* Sr2CaMoO6 in P21/c: DFT (r2SCAN) vibrational free energy (50 K) 58 meV/atom, vibrational free energy (100 K) 56 meV/atom, vibrational free energy (200 K) 45 meV/atom, vibrational free energy (298 K) 25 meV/atom, vibrational free energy (600 K) -72 meV/atom, vibrational free energy (1000 K) -257 meV/atom
* AlPSe2S2 in P222: hybrid DFT (HSE06) electronic permittivity 4.15, refractive index 2.04, birefringence 0.132, reflectance below the gap 0.116, electronic polarisability 19.8 Å³ per formula unit
* monoclinic SnCs4O4 in No. 14, Cs 3d core level, reference: caesium, in space group 229: DFT (r2SCAN) binding energy from the valence band top 723.83 eV, binding energy shift -2.77 eV, initial state part of the shift -3.93 eV, screening part of the shift 1.16 eV
* half-Heusler NiScSb: DFT (r2SCAN) (remark: without LO-TO splitting) highest zone-center phonon frequency 244 cm⁻¹
* cubic Cu4PtZr in No. 216: PBEsol + spin-orbit coupling phonon energy below which half of the resistivity at 77 K lies 13 meV
* monoclinic Nb2MnS6 in No. 12, 600 K: r2SCAN+rVV10 cubic forces at classical thermal displacements percent of harmonic 21, four phonon percent of heat carrying phonons scattering 7, tunnelling percent of conductivity 2
* tetragonal BiBaSe2F in No. 129, electrons: r2SCAN + spin-orbit coupling (remark: The undoped crystal's own electrons and holes change the coefficient by 10 μV/K or more up to 10¹⁹ per cm³ at 600 K and up to 10¹⁹ at 900 K, and the second set's often at heavier doping and lower temperature too. Those values hang on the gap, and on giving electrons and holes the same relaxation time. r2SCAN usually makes a gap too narrow. HSE06 gives these bands a gap of 0.54 eV) Seebeck coefficient at 900 K (doping 1e+18 per cm³) -235 μV/K, Seebeck coefficient at 900 K (doping 1e+19 per cm³) -244 μV/K, Seebeck coefficient at 900 K (doping 1e+20 per cm³) -173 μV/K, Seebeck coefficient at 900 K (doping 1e+21 per cm³) -74 μV/K
* trigonal Sn2SrBa3O6 in No. 164: hybrid DFT (HSE06) electronic permittivity 4.23, refractive index 2.06, birefringence 0.032, reflectance below the gap 0.120, electronic polarisability 29.8 Å³ per formula unit
* trigonal MoW2Se4S2 in No. 156: r2SCAN and r2SCAN+rVV10 electronic permittivity 11.2, ionic permittivity 0.15, refractive index 3.35, birefringence 1.451, reflectance below the gap 0.292, electronic polarisability 33.8 Å³ per formula unit
* NaBiF6 in R-3: DFT (r2SCAN) mean on site force constant (Na) 56 N/m, mean on site force constant (Bi) 675 N/m, mean on site force constant (F) 128 N/m
* orthorhombic MgSr2As2 in No. 36, 600 K: r2SCAN+rVV10 cubic forces at classical thermal displacements percent of harmonic 24, four phonon percent of heat carrying phonons scattering 9, tunnelling percent of conductivity 11
* B2 HfRu in Pm-3m: DFT (r2SCAN) rms displacement along one axis at 0 K (Hf) 0.028 Å, rms displacement along one axis at 0 K (Ru) 0.031 Å
* monoclinic Mg3BaGeN4 in No. 8, 600 K: DFT (r2SCAN) frequency below which heat is carried in 100 nm grains (50%) 100 cm-1, frequency below which heat is carried in 100 nm grains (90%) 366 cm-1
* trigonal ZnCdSe2 in No. 156: r2SCAN+rVV10 and r2SCAN electron Frohlich coupling 0.380, electron polaron binding 11 meV, electron polaron mass 0.12 m_e, hole Frohlich coupling 0.975, hole polaron binding 27 meV, hole polaron mass 1.1 m_e
* orthorhombic CrMg2CaN4 in No. 31: r2SCAN + spin-orbit coupling undoped conductivity over relaxation time (900 K) 7.5e-05 ×10¹⁸ per Ω m s
* triclinic C12H12F4O8Zn in No. 2: r2SCAN and r2SCAN+rVV10 static dielectric constant 4